polar orthorhombic Hf0.5Zr0.5O2 (space group 29) with cation-site Sc at 6.25% and compensating O vacancies on 1.56% of the O sublattice, stress-free, single Hf15Zr15Sc2O63 special quasirandom structure, collective polarization reversal through the Pbcm intermediate with oxygen crossing the cation planes / HSE06 on r²SCAN+rVV10 geometries / theoretical band gap (at the transition state): 4.90 eV
a-In–Ga–Zn–O with cation ratio In:Ga:Zn = 1:3:2, In atom (bonded to 6 O; 2.43 Å from the defect) at an O vacancy (charge 0; the missing O was bonded to 1 In and 3 Ga; nearest metals Ga at 1.4 Å, Ga at 1.5 Å, Ga at 2.4 Å, In at 2.4 Å and Ga at 3.2 Å) / r2SCAN meta-GGA (remark: not checked against measurements; a learned potential made the glass; with the core hole its sign may differ) / initial-state In 1s binding-energy shift (relative to its element's mean in the defect-free film): 0.21 eV / initial-state In 1s binding-energy shift (relative to the same atom without the defect): 0.07 eV
reaction HCl* + O* → OH* + Cl* on Si-terminated C49-TiSi2(021) (axes a < c < b) / harmonic transition-state theory on rev-vdW-DF2 (remark: this method missed its lab check on barriers) / log10 of the forward rate constant in s⁻¹ (200 °C, per site at unit coverages): 12.2 / log10 of the forward rate constant in s⁻¹ (300 °C, per site at unit coverages): 12.1 / log10 of the forward rate constant in s⁻¹ (400 °C, per site at unit coverages): 12.0 / log10 of the backward rate constant in s⁻¹ (300 °C, per site at unit coverages): 3.3
zinc-blende GaAs (F-43m), Fe on Ga's site, neutral, 5 unpaired electrons, 1e20 defects/cm³, 300 K, relaxation-time approximation / PBEsol (partly with r²SCAN force constants) + T-matrix and Boltzmann transport (remark: the same calculation in r2SCAN missed its lab check; leaves out scattering by the defect's spin or reorientation; the change in the bonds probably reaches beyond the atoms calculated) / phonon frequency (below which 50% of the heat is carried): 1.5 THz / phonon mean free path (below which 50% of the heat is carried): 200 nm
a-InGaZnO4 at a low density of 5.24 g/cm³, O atom (neighbours Ga at 1.79 Å (which has 4 O), In at 2.10 Å (5 O), In at 2.21 Å (5 O); 2.0 Å from the defect) at an O vacancy holding one H (charge -1; as H on metal; the missing O was bonded to 1 In, 1 Ga and 1 Zn; nearest metals Ga at 1.8 Å, Zn at 2.1 Å, In at 2.3 Å, Zn at 2.9 Å and Zn at 3.2 Å) / LAK ΔSCF on r²SCAN geometries (remark: not checked against measurements; a learned potential made the glass; it may ionize in a larger cell; metals trap two of the electrons, and in HSE06 such forms are almost never as stable as charge +1; without the cell's charged background, about 0.2 eV higher per unit of positive charge) / core-level O 1s binding-energy shift (relative to its element's mean in the defect-free film): -0.36 eV
polar o-Hf0.5Zr0.5O2 co-doped on the cation sublattice with In (3.12%) and Ta (3.12%), stress-free boundary conditions, one quasirandom Hf15Zr15InTaO64 simulation cell, whole-cell polarization switching that swaps polar and spacer layers / DFT (PBEsol) (remark: not checked against measurements) / energy of the reversed state relative to the start, with the dopants left in place: -0.5 meV per formula unit / spontaneous polarization (half the charge switched along c): 54.2 μC/cm²
intermediate complex in the ligand exchange AlCl3 + Al(C2H5)3 → Al(C2H5)Cl2 + Al(C2H5)2Cl in the gas phase, S = 0, new bonds formed and old bonds not yet broken / r²SCAN-D4//ωB97X-D3(BJ) (remark: not checked against measurements) / enthalpy at 298 K relative to the separated reactants: -126.5 kJ/mol
tetragonal P4mm KNbO3(001) ferroelectric capacitor with Pd(001) electrodes under short-circuit boundary conditions, 16 cation planes thick, ending in NbO2 below and KO above, fcc Pd strained to fit the film, abrupt single-domain model, polarized toward the top interface / RPBE on r²SCAN+rVV10 geometries (remark: the same calculation in HSE06 missed its lab check; carriers spilled into the film in r2SCAN+rVV10, so barriers and fields reflect a pinned band edge, not the interface) / electron barrier (interface that the polarization points away from): -0.11 eV / electron barrier (interface that the polarization points toward): 0.38 eV / hole barrier (interface that the polarization points away from): 1.76 eV / hole barrier (interface that the polarization points toward): 1.27 eV
amorphous SiO2 with 4.1 OH/nm², reaction O-H* + Hf(MeCp)2Me2 → O-Hf(MeCp)2Me* + CH4 (Hf(MeCp)2Me2 = dimethylbis(methylcyclopentadienyl)hafnium) at a full inhibitor layer of (dimethylamino)trimethylsilane (bound by SiMe3(NMe2) + H* → SiC3H9* + C2H7N; 2.8 per nm²), 10 Pa gas pressure, 1.45 nm² cell / transition-state theory on rev-vdW-DF2//r²SCAN+rVV10 (remark: not checked against measurements; a spectator ligand has slipped on or left its metal; from a constrained structure, not a true saddle; one patch of a glass that a learned potential made; the slab has a lower form; with estimated vibrations) / log10 of the reverse rate constant in s⁻¹ (250 °C): 3.8
N DB with two Al back bonds and one Ga back bond near the Si3N4/Al0.25Ga0.75N interfaces on the polar faces, 0.8 Å into the Al0.25Ga0.75N from interface 2, the N face, (000-1), of Al0.25Ga0.75N against Si3N4, total charge 0, reaction: N• + H2 → N-H + H / r²SCAN+rVV10 (remark: one path at one site in one model; the released atom ends up bonded, not free; the start is hardly a minimum; the H2 is bound to the site; not checked against measurements) / energy of the initial state relative to the neutral dangling bond alone and H2 in the gas: 0.23 eV
La_Hf in the W(110)–m-HfO2(010)–W(110) capacitor stack, site 2.6 Å from the electrode's outer plane (interface 1), 5 O neighbours, 9.4×10¹³ /cm² / LAK (remark: one site in one model) / number of Bader electrons that the electrode gains from the defect: -0.38 / Bader charge of the La atom: 1.97 e
Langmuir–Hinshelwood step RuCl4* + BH2* → RuCl3* + BH2Cl* on Ru(0001) / harmonic transition-state theory on rev-vdW-DF2 (remark: this method missed its lab check on barriers; further bonds break past the saddle) / log10 of the forward rate constant in s⁻¹ (200 °C, per site at unit coverages): 7.5 / log10 of the forward rate constant in s⁻¹ (300 °C, per site at unit coverages): 8.5 / log10 of the forward rate constant in s⁻¹ (400 °C, per site at unit coverages): 9.3 / log10 of the backward rate constant in s⁻¹ (300 °C, per site at unit coverages): 11.0